{"compound": "niobium telluride NbTe₄", "space_group": "P4/mcc", "system": "(210) face", "method": "r2SCAN+rVV10", "surface energy γ [J m-2]": 0.3}
{"compound": "Cu₃In₅Sb₂S₆ (110) surface", "space_group": "I4̄3m", "method": "r2SCAN meta-GGA", "remark": "may be polar", "surface energy γ [J m-2]": 0.5}
{"compound": "hexagonal perovskite BaNiO₃ (101̄0) surface", "system": "spin-unpolarized", "method": "r2SCAN+rVV10", "surface energy γ [J m-2]": 0.9}
{"compound": "HfIrAs", "space_group": "Pnma", "system": "(110) surface", "method": "r2SCAN meta-GGA", "surface energy γ [J m-2]": 1.4}
{"compound": "BaPb₂TeSe₂ (011̄2) surface", "space_group": "P3̄m1", "method": "r2SCAN+rVV10", "surface energy γ [J m-2]": 0.4}
{"compound": "ordered BeTe₀.₅Se₀.₅ (110) surface", "space_group": "I4̄2d", "method": "r2SCAN+rVV10", "surface energy γ [J m-2]": 0.6}
{"compound": "magnesium gallium tin arsenide MgGa₂SnAs₄", "space_group": "I4̄2m", "system": "(001) face", "method": "r2SCAN+rVV10", "surface energy γ [J m-2]": 0.9}
{"compound": "CsAc3SbAsTe2", "space_group": "P2/m", "system": "(11-3) surface", "method": "r2SCAN+rVV10", "surface energy γ [J m-2]": 0.5}
{"compound": "ZrIr", "space_group": "Cmcm", "system": "(010) surface", "method": "r2SCAN meta-GGA", "surface energy γ [J m-2]": 1.6}
{"compound": "Hf2Ta4Rh5Ir2Sb7", "space_group": "P1", "system": "(-321) surface", "method": "r2SCAN meta-GGA", "remark": "may be polar", "surface energy γ [J m-2]": 1.8}
{"compound": "B₆O₃N₄ (0001) surface", "space_group": "P31m", "system": "alternative termination", "method": "r2SCAN meta-GGA", "surface energy γ [J m-2]": 0.1}
{"compound": "Cs₁₂Ag₅BiCuV₅Te₂₄ (011̄) surface", "space_group": "P1", "method": "r2SCAN+rVV10", "surface energy γ [J m-2]": 0.2}
{"compound": "intermetallic YPd₃Ag₂Hg (010) surface", "space_group": "Cmmm", "method": "r2SCAN meta-GGA", "surface energy γ [J m-2]": 0.8}
{"compound": "silver titanium oxide AgTi₂O₅", "space_group": "Cmcm", "system": "(023) face", "method": "r2SCAN meta-GGA", "surface energy γ [J m-2]": 0.7}
{"compound": "titanium boride TiB₂", "space_group": "C2/m", "system": "(001) face", "method": "r2SCAN meta-GGA", "surface energy γ [J m-2]": 2.3}
{"compound": "Ba₁₂Sr₄Ca₇Mo₈O₄₅(BO₃)", "space_group": "P1", "system": "(11̄0) face", "method": "r2SCAN meta-GGA", "remark": "perhaps lowered by a distortion", "surface energy γ [J m-2]": 0.9}
{"compound": "Ba2Pa2O7", "space_group": "Fd-3m", "system": "(111) surface", "method": "r2SCAN+rVV10", "remark": "may be polar", "surface energy γ [J m-2]": 1.2}
{"compound": "intermetallic Li₄Ba₂SrBi₄ (121) surface", "space_group": "Immm", "method": "r2SCAN+rVV10", "surface energy γ [J m-2]": 0.6}
{"compound": "VO₂Cl (111) surface", "space_group": "P4/n", "method": "r2SCAN+rVV10", "remark": "perhaps lowered by a distortion", "surface energy γ [J m-2]": 0.2}
{"compound": "KPtGa6", "space_group": "P4/mmm", "system": "(100) surface", "method": "r2SCAN+rVV10", "surface energy γ [J m-2]": 0.9}
{"compound": "Si₂ON₂ (100) surface", "space_group": "Imm2", "method": "r2SCAN meta-GGA", "surface energy γ [J m-2]": 1.9}
{"compound": "LaPtGe", "space_group": "I41md", "system": "(110) surface", "method": "DFT (PBEsol)", "surface energy γ [J m-2]": 1.1}
{"compound": "Sc₂GeO₅ (101) surface", "space_group": "Pnnm", "method": "r2SCAN meta-GGA", "surface energy γ [J m-2]": 1.0}
{"compound": "beryllium fluoride BeF₂", "space_group": "C2/m", "system": "(130) face", "method": "r2SCAN+rVV10", "surface energy γ [J m-2]": 0.5}